First-principles data

HfTi2VO8 in P2 was studied in PBEsol, where its maximum site-projected spin moment equals 0.702 Bohr magnetons.
A sheet of Hf2N2ClBr in R3m (2 layers) was studied in LDA, where its calculated bandgap energy equals 1.75 eV.
Within PBE, Sc2GaAlN4 in Cm is found to have an average electron effective mass of 0.41 m₀.
Within PBE, ordered Ge1.5Si1.5N4 in Imm2 is found to have a direction-averaged hole mass mh (harmonic mean) of 0.770 m₀.